Computed values

According to optB88-vdW, a neutral Ti vacancy in TiPt2Al in P4/mmm (32-atom cell, from the pure elements) (remark: doubtful: it includes the strain energy of another functional's geometry) has a ΔEf of 2.0 eV. At the PBEsol level, a neutral vacancy on the S sublattice (V_S) (site 3 of 4) in MgCd5S6 in R3 (24-atom host supercell, chemical potentials taken from the elemental phases) shows a ΔEf of 2.8 eV. According to PET-OMAD-S (machine-learned potential), the neutral S self-interstitial (S_i) in TiSn3S7Se in R3m (24-atom host supercell, chemical potentials taken from the elemental phases) (remark: doubtful: the cell, or its vacuum, may be too small for this result) has a ΔEf of 0.7 eV. According to PBEsol, a neutral B vacancy (site 2 of 2) in Ga2B3P5 in Imm2 (30-atom cell, from the pure elements) has a ΔEf of 2.9 eV. According to r2SCAN, a neutral vacancy on the Cu sublattice (V_Cu) (4-fold site) in Sr2IrCu3Ga4 in P-4m2 (30-atom host supercell, chemical potentials taken from the elemental phases) has a ΔEf of 0.6 eV. At the HSE06 level, a neutral vacancy on the Ga sublattice (V_Ga) (site 6 of 6) in Ga6Al2NP7 in Pm (32-atom host supercell, chemical potentials taken from the elemental phases) (remark: doubtful: it includes the strain energy of another functional's geometry) shows a ΔEf of 5.5 eV. According to rVV10, a neutral Ga interstitial in In5GaSe4S2 in P3m1 (36-atom cell, from the pure elements) has a ΔEf of 1.2 eV. According to r2SCAN+D4, a neutral Sb-on-In antisite (Sb_In) in BaIn2Sb in P4mm (32-atom host supercell, chemical potentials taken from the elemental phases) has a ΔEf of 0.7 eV. According to PET-OMat-S (machine-learned potential), a neutral Si vacancy (site 2 of 2) in TiMoSi2C4 in P3m1 (32-atom cell, from the pure elements) has a ΔEf of 4.0 eV. At the SevenNet-0 (machine-learned potential) level, a neutral vanadium-on-Mo antisite (site 1 of 4) in V3Mo5N8 in P2/m (32-atom host supercell, chemical potentials taken from the elemental phases) shows a ΔEf of -1.4 eV. At the r2SCAN+SOC level, a neutral Cu-on-Mg antisite (Cu_Mg) in MgAu3Cu in C2/c (30-atom host supercell, chemical potentials taken from the elemental phases) (remark: doubtful: it includes the strain energy of another functional's geometry) shows a ΔEf of 1.3 eV. At the vdW-DF3-opt2 level, a neutral Pd vacancy (site 2 of 5) in Sc3Pd12Sb in P4/mmm (32-atom cell, from the pure elements) (remark: doubtful: it includes the strain energy of another functional's geometry) shows a ΔEf of 1.0 eV. According to PBEsol, a neutral Hf-on-Y antisite (Hf_Y) (site 2 of 2) in Y2HfZrN4 in P2/m (32-atom host supercell, chemical potentials taken from the elemental phases) has a ΔEf of 0.5 eV. According to r2SCAN, a neutral vacancy on the Cs sublattice (V_Cs) (7-fold site) in Cs2AgCl in Cmcm (40-atom host supercell, chemical potentials taken from the elemental phases) (remark: doubtful) has a ΔEf of 1.3 eV. At the PBEsol level, a neutral Ni-on-Ta antisite (Ni_Ta) in TaNiSi in Pnma (24-atom host supercell, chemical potentials taken from the elemental phases) shows a ΔEf of 1.4 eV. At the r2SCAN+D3(BJ) level, a neutral vacancy on the Pd sublattice (V_Pd) (12-fold site) in CaLaPd5As2 in P4/mmm (36-atom host supercell, chemical potentials taken from the elemental phases) shows a ΔEf of 0.7 eV.